Calculated properties

Formula	Space group	System	Theory	Remark	Ionisation energy [eV]	experiment
B1 In1 P2(112̄0) slab	R3m, #160	3.6 Å film	GGA-PBEsol	-	5.40	-
SnSiO4	P-421m	(100) surface, 4.5 Å film	LDA	-	8.10	-
Bi1 O4 P1(001) slab	Cmcm, #63	10.8 Å film	r²SCAN	-	7.53	-
Mg3ZnO4	R-3m	(11-20) surface, 7.6 Å film	GGA-PBEsol	-	4.70	-
Al1 N2 Y1(112̄0) slab	P3m1, #156	5.2 Å film	GGA-PBE	-	3.57	-
Pt1 S2	P3̄m1, #164	2D slab, 1 layer	LDA	-	6.56	-
Pb4 Se5 Sn1(100) slab	I4/mmm, #139	8.5 Å film	LDA	-	4.66	-
Hf1 O2	-	thin (010)-oriented layer, about 8 Å thick, with Ti for the outermost Hf	GGA-PBEsol	-	4.85	-
rhombohedral LiNbO₃(112̄0) slab	R3c, #161	10.3 Å film	GGA-PBEsol	-	6.99	-
rock salt BaTe(110) slab	Fm3̄m, #225	12.5 Å film	GGA-PBEsol	-	3.89	BaTe (cubic, Fm-3m): ionisation energy 4.8 eV (298 K, photoelectric threshold)
BN	F-43m	(110) surface, 5.1 Å film	vdW-DF-cx	-	6.61	-
In2TeSe	Cm	sheet, 2 layers	PBE+D3(BJ)	doubtful	5.15	-